an InGa2P3(10-10) slab in P6_3mc (10.2 Å film) was studied in PBEsol, where its surface energy equals 0.64 J m-2.
Within PBEsol, a PtAu3(010) slab in C2/m (7.1 Å film) is found to have a surface energy of 1.49 J m-2.